Calculated properties

Formula  System  Method  Remark  Et − Ev (0/-1), Si₀.₅Ge₀.₅ [eV]
SiO2 on Si0.5Ge0.5(001) strained to Si  Si dangling bond (backed by two Si and one Ge, a centre of the Pb family) with added F near the interface, 0.9 Å into the Si0.5Ge0.5 from interface 1  r²SCAN  one site in one model; one charge is only metastable; a lower structure may be missing; the passivant doesn't stay bonded at the defect; the defect moves or rebonds away from this site; its rebonding leaves an atom further out short of a bond; the same calculation in HSE06 missed its lab check  1.91